{"compound": "α-Al2O3", "system": "magnesium–carbon complex (Mg_Al–C_Al), charge +2, spin 1, about C1 symmetry, nucleus: Al with 6 O at 1.79 to 2.01 Å, 3.3 Å from the atom with the most spin", "method": "DFT-HSE06", "remark": "the isotropic part lacks core polarization", "isotropic ²⁷Al hyperfine coupling a [MHz]": -13.8, "axial ²⁷Al hyperfine coupling b (A∥ = a + 2b) [MHz]": 0.63}
{"compound": "wurtzite AlN", "space_group": "P63mc", "system": "Mg on Al's site next to a vacancy of Al, charge 0, spin 1, about Cs symmetry, nucleus: Al with 4 N at 1.83 to 1.89 Å, 1.89 Å from the atom with the most spin, mean of 2 alike", "method": "PBEsol on HSE06 geometries", "remark": "the ground state is unsure; may be spin-contaminated; the isotropic part lacks core polarization", "isotropic ²⁷Al hyperfine coupling a [MHz]": -11.8, "axial ²⁷Al hyperfine coupling b (A∥ = a + 2b) [MHz]": 0.54}